Calculated properties

WC predicts that Co6ZrSiGe5 (space group P6mm) has a density of states within about 0.4 eV of the Fermi level of 0.693 states/eV per atom.